Simulation summary

[DFT-LDA] Rb3Nb2S11 (C2/c), with the lattice vectors of K3Nb2S11 (remark: doubtful: the differences between the cells may be largely numerical noise or rounding): electron band mass = 4.37 m0